Computed values

[r2SCAN meta-GGA] NaScHf2O6 (sodium scandium hafnium oxide) in Amm2: density = 6.420 g/cm³, mean distance to the nearest neighbour = 2.033 Å, lattice constant a = 8.101 Å, lattice constant b = 5.600 Å, lattice constant c = 5.940 Å, mean distance from the Na site to its 20 nearest neighbours = 3.246 Å
[PBE+D3(BJ)] tungsten disulfide (WS2) in P6_3/mmc, biaxial ε∥ = +3%, (0001) plane: static permittivity = 12.1
[DFT-LDA] cesium sodium yttrium chloride (Cs2NaYCl6) in Fm-3m, 0.5 GPa: mean electron mass = 1.42 electron masses
[DFT (PBE)] Cu2TeSe in P-6m2, -3% biaxial strain in the (0001) plane: density of states within about 0.2 eV of the Fermi level = 0.592 states/eV per atom, energy relative to the unstrained cell = 9.426 meV/atom, mean in-plane stress, positive in tension = -2.252 GPa